Calculated properties

| formula | symmetry | theory | result |
|---|---|---|---|
| Fr2LiPuI6 | Fm-3m, cubic | r²SCAN+rVV10 shifted to the HSE06 gap | onset of direct absorption at 10 per μm 5.19 eV; direct absorption at 589 nm 0.00 per μm; efficiency of an ideal solar cell 0.5 μm thick by direct absorption 1.0 % |
| Cs2NaMoCl6 double perovskite | Fm-3m | r²SCAN+U+rVV10 shifted to the HSE06 gap | onset of direct absorption at 10 per μm 5.15 eV; direct absorption at 589 nm 0.00 per μm; efficiency of an ideal solar cell 0.5 μm thick by direct absorption 0.0 % |
| CaCu3Fe2Sb2O12 | Pn-3, cubic | r²SCAN+U shifted to the HSE06 gap | onset of direct absorption at 10 per μm 3.59 eV; direct absorption at 589 nm 0.00 per μm; efficiency of an ideal solar cell 0.5 μm thick by direct absorption 2.0 % |
| Rb2CaMnCl6 | Fm-3m, cubic | r²SCAN+U+rVV10 shifted to the HSE06 gap | onset of direct absorption at 10 per μm 6.80 eV; direct absorption at 589 nm 0.00 per μm; efficiency of an ideal solar cell 0.5 μm thick by direct absorption 0.0 % |
| Er2(CO3)3 | I213, cubic | r²SCAN shifted to the HSE06 gap | onset of direct absorption at 10 per μm 8.13 eV; direct absorption at 589 nm 0.00 per μm; efficiency of an ideal solar cell 0.5 μm thick by direct absorption 0.0 % |
| Zn3BeS4 | P-43m, cubic | r²SCAN shifted to the HSE06 gap | onset of direct absorption at 10 per μm 4.98 eV; direct absorption at 589 nm 0.00 per μm; efficiency of an ideal solar cell 0.5 μm thick by direct absorption 0.0 % |
| Mg2OsH6 | Fm-3m, cubic | r²SCAN shifted to the HSE06 gap | onset of direct absorption at 10 per μm 5.54 eV; direct absorption at 589 nm 0.00 per μm; efficiency of an ideal solar cell 0.5 μm thick by direct absorption 0.0 % |
| pyrochlore cadmium pyrotantalate | - | r²SCAN shifted to the HSE06 gap | onset of direct absorption at 10 per μm 4.90 eV; direct absorption at 589 nm 0.00 per μm; efficiency of an ideal solar cell 0.5 μm thick by direct absorption 0.0 % |
| magnesium oxide (MgO) | Pm-3m, cubic | r²SCAN shifted to the HSE06 gap | onset of direct absorption at 10 per μm 5.80 eV; direct absorption at 589 nm 0.00 per μm; efficiency of an ideal solar cell 0.5 μm thick by direct absorption 0.0 % |
| Ba2GdPaO6 | Fm-3m, cubic | r²SCAN shifted to the HSE06 gap | onset of direct absorption at 10 per μm 6.65 eV; direct absorption at 589 nm 0.00 per μm; efficiency of an ideal solar cell 0.5 μm thick by direct absorption 0.0 % |
| tetragonal CsAuBr3 perovskite | I4/mmm | r²SCAN+rVV10 shifted to the HSE06 gap | onset of direct absorption at 10 per μm 0.85 eV; efficiency of an ideal solar cell 0.5 μm thick by direct absorption 23.4 % |
| Mg3MnS4 | P-43m, cubic | r²SCAN shifted to the HSE06 gap | onset of direct absorption at 10 per μm 4.54 eV; direct absorption at 589 nm 0.00 per μm; efficiency of an ideal solar cell 0.5 μm thick by direct absorption 0.0 % |
| Fr2RbYF6 | Fm-3m, cubic | r²SCAN shifted to the HSE06 gap | onset of direct absorption at 10 per μm 9.15 eV; direct absorption at 589 nm 0.00 per μm; efficiency of an ideal solar cell 0.5 μm thick by direct absorption 0.0 % |
| Rb2TlCrF6 | Fm-3m | r²SCAN+U shifted to the HSE06 gap | onset of direct absorption at 10 per μm 6.15 eV; direct absorption at 589 nm 0.00 per μm; efficiency of an ideal solar cell 0.5 μm thick by direct absorption 0.0 % |
| sillenite-type Bi12TiO20 | - | r²SCAN shifted to the HSE06 gap | onset of direct absorption at 10 per μm 4.09 eV; direct absorption at 589 nm 0.00 per μm; efficiency of an ideal solar cell 0.5 μm thick by direct absorption 0.0 % |
| Rb3Tm2Cu4Br13 | Pn-3, cubic | r²SCAN+rVV10 shifted to the HSE06 gap | onset of direct absorption at 10 per μm 4.07 eV; direct absorption at 589 nm 0.00 per μm; efficiency of an ideal solar cell 0.5 μm thick by direct absorption 0.3 % |